When In4Ga2SbAs5 in C2 is calculated with PBE+D3(BJ), the formation energy is -0.17 eV per atom. We ran rev-vdW-DF2 on B2NSb in P-6m2 and found that its density is 4.183 g/cm³, its mean distance to the nearest neighbour is 1.934 Å, its lattice constant a is 3.350 Å and its mean distance from the Sb site to its 3 nearest neighbours is 1.934 Å. We ran PBE+U on monoclinic Pb<sub>2</sub>FeB<sub>2</sub>O<sub>6</sub> in P2<sub>1</sub>/c and found that its volume is 13.8 Å³ per atom. We ran PET-MAD-S 1.6 (machine-learned potential) on ThCr2Si2-type LaCo<sub>2</sub>Si<sub>2</sub> (remark: without LO-TO splitting) and found that its highest zone-center phonon is 380 cm⁻¹.